Computed values

ordered Ru₂Hf₀.₅Zr₀.₅Si₂ (P4/mmm)
functional: BLYP
formation enthalpy: -0.59 eV/atom

BSb (F-43m)
functional: revPBE+D3(BJ)
m_e*: 0.30 m0